r²SCAN+rVV10 run on ordered Mg0.25Hg0.75Te [No. 121], (110) face finished: surface energy σ = 0.3 J/m2
DFT (r2SCAN) run on DyAsO4 [I41/amd] finished: equilibrium crystal shape (ECS) elongation = 1.72, flatness of the equilibrium crystal habit = 1, surface area fraction of the dominant form on the equilibrium crystal shape = 63 %, mean specific surface energy of the Wulff polyhedron = 0.87 J/m2, energy of formation of a 5 nm nanocrystal = -2.524 eV per atom, degree of sphericity of the equilibrium crystal habit = 0.843
DFT (r2SCAN) run on SrGa2Te4 [No. 97] finished: total magnetic moment per atom = 0.0 Bohr magnetons per atom
DFT (r2SCAN) run on Ir2BeGa [No. 225] finished: formation energy per atom = -0.5 eV per atom
DFT (r2SCAN) run on Ti2Cr3Si [No. 194], (21-30) face, NM calculation finished: surface energy σ = 2.8 J/m2
hybrid DFT (HSE06) run on LiZnP [No. 216] finished: calculated band gap = 1.9 eV; vs experimental value: band gap 2.04 eV (direct)
the study of a defect (r²SCAN, against HSE06's band edges) run on M'-LuTaO4 [No. 13], Ru at the Ta position (Ru_Ta) finished: defect formation energy E_f (EF at midgap, most favorable chemical potentials) = 0.61 eV
DFT (r2SCAN) run on CuCdGaS3 [No. 8], neutral vacant S site (Va_S), in the sulfur-rich limit finished: formation energy E_f = 2.5 eV